Calculated properties

gaseous Hf(CH2SiMe3)Cl3, name: trichloro(trimethylsilylmethyl)hafnium / ωB97X-D3(BJ) / Hf-C distance (center to ligand) 2.149 Å / Hf-Cl distance (center to ligand) 2.333 Å / smallest C-Hf-Cl angle 106 degrees / largest C-Hf-Cl angle 108 degrees / smallest Cl-Hf-Cl angle 111 degrees / largest Cl-Hf-Cl angle 114 degrees
reactant complex of the gas-phase reaction Hf(CH3O)3Cp + Si(O)(OSiH3)2 → Hf(OSi(OSiH3)2(cyclo[CHCHCHCHCH]))(CH3O)3, singlet; second reactant: a molecular model of a silanone, which is an Si=O; surface modeled: silica / ωB97X-D3(BJ) / Hf-C distance (bond that the reaction breaks) 2.61 Å / Hf-C Mayer bond order (bond that the reaction breaks) 0.67 / Hf-O distance (bond that the reaction forms) 4.25 Å / Hf-O Mayer bond order (bond that the reaction forms) 0.00 / Si-C distance (bond that the reaction forms) 1.95 Å / Si-C Mayer bond order (bond that the reaction forms) 0.79
the gas-phase reaction Hf(CH3O)3Cp + SiH(NH2)3 → HfH(CH3O)3 + Si(NH2)3(cyclo[CHCHCHCHCH]), second reactant: a molecular model of a hydride on nitride; surface modeled: silicon nitride / ωB97X-D3(BJ) / Hf-C distance (reacting bond in the first reactant) 2.51 Å / Hf-C Mayer bond order (reacting bond in the first reactant) 1.56 / Hirshfeld charge on the Hf in the first reactant 0.73 e / Si-H distance (reacting bond in the second reactant) 1.49 Å / Si-H Mayer bond order (reacting bond in the second reactant) 0.95 / Hirshfeld charge on the Si in the second reactant 0.42 e
gaseous HfEtCl3⁻, doublet, anion of: trichloro(ethyl)hafnium / ωB97X-D3(BJ) / Hf-C distance (center to ligand) 2.254 Å / Hf-Cl distance (center to ligand) 2.435 Å / smallest C-Hf-Cl angle 93 degrees / largest C-Hf-Cl angle 134 degrees / smallest Cl-Hf-Cl angle 100 degrees / largest Cl-Hf-Cl angle 147 degrees